r2SCAN run on Ca2CuZn6 [P-3m1] finished: unscreened Drude plasma frequency ħω_p = 5.59 eV, minimum Drude plasma frequency over polarization directions = 5.19 eV, first (lowest) plasmon energy = 11.52 eV, plasmonic quality factor −ε1/ε2 at 633 nm = 1.7, percentage of solar radiation absorbed by an opaque slab = 21 %, T_vis of a 10 nm film = 28 %
r2SCAN run on LaRu2SiP [I4mm] finished: unscreened Drude plasma frequency ħω_p = 4.03 eV, minimum Drude plasma frequency over polarization directions = 3.28 eV, first (lowest) plasmon energy = 16.01 eV, percentage of solar radiation absorbed by an opaque slab = 52 %, T_vis of a 10 nm film = 28 %, energy width ΔE of the hyperbolic window = 0.00 eV